MgHfNi₂Bi₂ (space group I4̄2d, tetragonal) by r2SCAN => nearest-neighbour Hf–Ni distance 2.62 Å, nearest-neighbour Ni–Bi distance 2.66 Å, nearest-neighbour Mg–Ni distance 2.75 Å
SrPd₂AlSn (space group P4/nmm, tetragonal) by r2SCAN => nearest-neighbour Pd–Al distance 2.55 Å, nearest-neighbour Pd–Sn distance 2.67 Å, nearest-neighbour Sr–Sn distance 3.43 Å
Bi₂InTe₄ (space group R3̄m, rhombohedral) by r2SCAN+rVV10 => nearest-neighbour Bi–Te distance 3.06 Å, nearest-neighbour In–Te distance 3.08 Å
La4InN (space group Cmcm) by r2SCAN => nearest-neighbour La–N distance 2.46 Å, nearest-neighbour La–In distance 3.50 Å